Computed values

TiTl2O3 (space group Pnma), hole-type charge carriers | HSE06 with spin–orbit coupling | Seebeck coefficient α for a doping density of 1e+18/cm³ at 300 K: 736 μV K⁻¹ | Seebeck coefficient α for a doping density of 1e+19/cm³ at 300 K: 537 μV K⁻¹ | Seebeck coefficient α for a doping density of 1e+20/cm³ at 300 K: 339 μV K⁻¹ | Seebeck coefficient α for a doping density of 1e+21/cm³ at 300 K: 137 μV K⁻¹